Computed values

[LAK with a full core hole on r²SCAN geometries] amorphous GaZnO_x (Ga/Zn = 2/1), O atom (neighbours Ga at 1.87 Å (which has 4 O), Ga at 1.91 Å (4 O), Zn at 2.02 Å (4 O)), defect-free, quenched sample 8, 1 eV broadening, energy scale calibrated to ZnO's measured peak (remark: not checked against measurements; a learned potential made the glass): σ_abs at the only O K-edge peak = 1.18 Mb
[r²SCAN with a full core hole] amorphous InGaO_x (In/Ga = 1/2), O atom (neighbours Ga at 1.91 Å (which has 5 O), In at 2.14 Å (5 O), In at 2.16 Å (5 O)), defect-free, quenched sample 5, 1 eV broadening, energy scale calibrated to ZnO's measured peak (remark: not checked against measurements; a learned potential made the glass): peak absorption cross section at the oxygen K edge (1st peak out of 2) = 0.97 Mb, O K-edge XAS peak cross-section (peak 2 of 2) = 0.90 Mb
[r²SCAN with half a core hole] amorphous InGaO_x (In/Ga = 2/1), O atom (neighbours In at 2.12 Å (which has 6 O), In at 2.16 Å (5 O), In at 2.20 Å (7 O), In at 2.27 Å (6 O)), defect-free, quenched sample 2, 1 eV broadening, energy scale calibrated to ZnO's measured peak (remark: not checked against measurements; a learned potential made the glass): peak absorption cross section at the oxygen K edge (1st peak out of 3) = 1.12 Mb, O K-edge XAS peak cross-section (peak 2 of 3) = 0.91 Mb, O K-edge absorption cross section at the 3rd of 3 peaks = 0.48 Mb
[r²SCAN with half a core hole] amorphous phase of In-Ga-Zn-O with 2:2:1 cation stoichiometry, O atom (neighbours Ga at 1.83 Å (which has 4 O), Zn at 1.92 Å (4 O), In at 2.07 Å (5 O)), defect-free, quenched sample 7, 1 eV broadening, energy scale calibrated to ZnO's measured peak (remark: not checked against measurements; a learned potential made the glass): peak absorption cross section at the oxygen K edge (1st peak out of 2) = 1.29 Mb, O K-edge XAS peak cross-section (peak 2 of 2) = 0.61 Mb
[r²SCAN with half a core hole] amorphous phase of In-Ga-Zn-O with 3:1:1 cation stoichiometry, O atom (neighbours Zn at 1.96 Å (which has 4 O), In at 2.13 Å (6 O), In at 2.13 Å (6 O), In at 2.18 Å (6 O)), defect-free, quenched sample 6, 1 eV broadening, energy scale calibrated to ZnO's measured peak (remark: not checked against measurements; a learned potential made the glass): peak absorption cross section at the oxygen K edge (1st peak out of 2) = 0.96 Mb, O K-edge XAS peak cross-section (peak 2 of 2) = 1.14 Mb
[r²SCAN with half a core hole] melt-quenched amorphous InGaZnO₄ (quench rate 3 K/ps), O atom (neighbours Ga at 1.85 Å (which has 4 O), In at 2.12 Å (6 O), Zn at 2.13 Å (4 O), In at 2.52 Å (6 O)), defect-free, quenched sample 8, 1 eV broadening, energy scale calibrated to ZnO's measured peak (remark: not checked against measurements; a learned potential made the glass): peak absorption cross section at the oxygen K edge (1st peak out of 2) = 0.92 Mb, O K-edge XAS peak cross-section (peak 2 of 2) = 1.29 Mb
[r²SCAN with a full core hole] amorphous GaZnO_x (Ga/Zn = 1/2), O atom (neighbours Ga at 1.86 Å (which has 4 O), Zn at 2.02 Å (3 O), Zn at 2.03 Å (5 O), Zn at 2.15 Å (4 O); 2.67 Å from the defect) at an O vacancy (charge 0; the missing O was bonded to 1 Ga and 3 Zn; nearest metals Zn at 1.5 Å, Ga at 1.7 Å, Zn at 2.2 Å, Zn at 2.2 Å and Zn at 3.3 Å), 1 eV broadening, energy scale calibrated to ZnO's measured peak (remark: not checked against measurements; a learned potential made the glass): peak absorption cross section at the oxygen K edge (1st peak out of 3) = 0.97 Mb, O K-edge XAS peak cross-section (peak 2 of 3) = 1.03 Mb, O K-edge absorption cross section at the 3rd of 3 peaks = 0.85 Mb
[r²SCAN with half a core hole] amorphous phase of In-Ga-Zn-O with 1:1:4 cation stoichiometry, O atom (neighbours Ga at 1.92 Å (which has 4 O), Zn at 1.96 Å (4 O), Zn at 2.03 Å (3 O), Zn at 2.15 Å (5 O); 2.89 Å from the defect) at an O vacancy (charge 0; the missing O was bonded to 1 Ga and 2 Zn; nearest metals Ga at 1.5 Å, Zn at 1.7 Å, Zn at 2.2 Å, Zn at 3.1 Å and Zn at 3.2 Å), 1 eV broadening, energy scale calibrated to ZnO's measured peak (remark: not checked against measurements; a learned potential made the glass): peak absorption cross section at the oxygen K edge (1st peak out of 2) = 1.06 Mb, O K-edge XAS peak cross-section (peak 2 of 2) = 1.33 Mb
[r²SCAN with a full core hole] amorphous phase of In-Ga-Zn-O with 1:3:6 cation stoichiometry, O atom (neighbours Zn at 2.04 Å (which has 4 O), Ga at 2.07 Å (5 O), In at 2.17 Å (5 O), In at 2.24 Å (6 O)), defect-free, quenched sample 6, 1 eV broadening, energy scale calibrated to ZnO's measured peak (remark: not checked against measurements; a learned potential made the glass): peak absorption cross section at the oxygen K edge (1st peak out of 3) = 0.95 Mb, O K-edge XAS peak cross-section (peak 2 of 3) = 1.09 Mb, O K-edge absorption cross section at the 3rd of 3 peaks = 0.38 Mb
[r²SCAN with a full core hole] amorphous phase of In-Ga-Zn-O with 1:2:1 cation stoichiometry, O atom (neighbours Ga at 1.84 Å (which has 4 O), Ga at 1.88 Å (5 O), In at 2.18 Å (5 O)), defect-free, quenched sample 5, 1 eV broadening, energy scale calibrated to ZnO's measured peak (remark: not checked against measurements; a learned potential made the glass): peak absorption cross section at the oxygen K edge (1st peak out of 4) = 0.89 Mb, O K-edge XAS peak cross-section (peak 2 of 4) = 0.95 Mb, O K-edge absorption cross section at the 3rd of 4 peaks = 0.64 Mb, peak absorption cross section σ_peak at the oxygen K edge (4th peak out of 4) = 0.42 Mb
[r²SCAN with a full core hole] amorphous phase of In-Ga-Zn-O with 2:3:1 cation stoichiometry, O atom (neighbours Ga at 1.80 Å (which has 5 O), In at 2.04 Å (6 O), Zn at 2.13 Å (6 O)), defect-free, quenched sample 1, 1 eV broadening, energy scale calibrated to ZnO's measured peak (remark: not checked against measurements; a learned potential made the glass): peak absorption cross section at the oxygen K edge (1st peak out of 4) = 1.03 Mb, O K-edge XAS peak cross-section (peak 2 of 4) = 0.83 Mb, O K-edge absorption cross section at the 3rd of 4 peaks = 0.69 Mb, peak absorption cross section σ_peak at the oxygen K edge (4th peak out of 4) = 0.42 Mb
[LAK with a full core hole on r²SCAN geometries] amorphous InZnO_x (In/Zn = 2/1), O atom (neighbours Zn at 1.92 Å (which has 4 O), Zn at 2.02 Å (5 O), In at 2.15 Å (5 O), In at 2.23 Å (6 O)), defect-free, quenched sample 7, 1 eV broadening, energy scale calibrated to ZnO's measured peak (remark: not checked against measurements; a learned potential made the glass): peak absorption cross section at the oxygen K edge (1st peak out of 4) = 0.88 Mb, O K-edge XAS peak cross-section (peak 2 of 4) = 0.79 Mb, O K-edge absorption cross section at the 3rd of 4 peaks = 0.75 Mb, peak absorption cross section σ_peak at the oxygen K edge (4th peak out of 4) = 0.34 Mb
[r²SCAN with half a core hole] amorphous Ga-Zn oxide (Ga:Zn = 1:1), O atom (neighbours Ga at 1.94 Å (which has 4 O), Zn at 2.01 Å (4 O), Zn at 2.04 Å (4 O), Ga at 2.14 Å (4 O); 2.61 Å from the defect) at an O vacancy (charge 0; the missing O was bonded to 3 Ga; nearest metals Ga at 1.6 Å, Ga at 1.7 Å, Ga at 2.4 Å, Zn at 3.0 Å and Zn at 3.4 Å), 1 eV broadening, energy scale calibrated to ZnO's measured peak (remark: not checked against measurements; a learned potential made the glass): peak absorption cross section at the oxygen K edge (1st peak out of 2) = 1.45 Mb, O K-edge XAS peak cross-section (peak 2 of 2) = 0.82 Mb
[r²SCAN with a full core hole] amorphous phase of In-Ga-Zn-O with 1:1:2 cation stoichiometry, mean spectrum of 8 random O atoms, defect-free, quenched sample 7, 1 eV broadening, energy scale calibrated to ZnO's measured peak (remark: not checked against measurements; a learned potential made the glass): peak absorption cross section at the oxygen K edge (1st peak out of 2) = 1.01 Mb, O K-edge XAS peak cross-section (peak 2 of 2) = 0.83 Mb
[LAK with a full core hole on r²SCAN geometries] amorphous In-Zn oxide (In:Zn = 1:3), O atom (neighbours Zn at 1.92 Å (which has 4 O), Zn at 1.95 Å (3 O), Zn at 1.98 Å (4 O), Zn at 2.05 Å (4 O); 2.71 Å from the defect) at an O vacancy (charge 0; the missing O was bonded to 1 In and 3 Zn; nearest metals Zn at 1.5 Å, Zn at 1.5 Å, In at 2.1 Å, Zn at 2.5 Å and Zn at 3.0 Å), 1 eV broadening, energy scale calibrated to ZnO's measured peak (remark: not checked against measurements; a learned potential made the glass; it may ionize in a larger cell): peak absorption cross section at the oxygen K edge (1st peak out of 3) = 0.91 Mb, O K-edge XAS peak cross-section (peak 2 of 3) = 0.92 Mb, O K-edge absorption cross section at the 3rd of 3 peaks = 0.38 Mb
[LAK with a full core hole on r²SCAN geometries] amorphous phase of In-Ga-Zn-O with 2:1:3 cation stoichiometry, O atom (neighbours Zn at 1.94 Å (which has 4 O), Zn at 2.00 Å (5 O), Zn at 2.04 Å (4 O), Zn at 2.17 Å (5 O)), defect-free, quenched sample 7, 1 eV broadening, energy scale calibrated to ZnO's measured peak (remark: not checked against measurements; a learned potential made the glass): peak absorption cross section at the oxygen K edge (1st peak out of 4) = 1.10 Mb, O K-edge XAS peak cross-section (peak 2 of 4) = 0.66 Mb, O K-edge absorption cross section at the 3rd of 4 peaks = 0.44 Mb, peak absorption cross section σ_peak at the oxygen K edge (4th peak out of 4) = 0.41 Mb